Computed values

r²SCAN predicts that Be4Ge3O10 (Pmn21) has an energy of formation of -2.30 eV/atom.
r²SCAN predicts that MoRu<sub>3</sub>BeSi<sub>2</sub> (Pnma, #62) has a net moment of 0.00 μB/atom.
r²SCAN gives K3AlO3 (C2/m) a net moment of 0.00 μB/atom.
r²SCAN gives InZr4N3 (P63/mmc) a resistivity at 300 K of a square wire 8 nm wide in r2SCAN, with any correction for spin-orbit coupling of 89.1 μΩ cm, a Drude lifetime of the electrons at 300 K in r2SCAN, with any correction for spin-orbit coupling of 13.0 fs, a phonon-limited resistivity at 77 K by Ziman's formula in r2SCAN, with any correction for spin-orbit coupling of 5.94 μΩ cm, a plasma energy in r2SCAN, with any correction for spin-orbit coupling of 2.47 eV, a rise of the phonon-limited resistivity with temperature at 300 K of 0.429 % per K and a ratio of the highest to the lowest resistivity by direction in r2SCAN, with any correction for spin-orbit coupling of 1.04.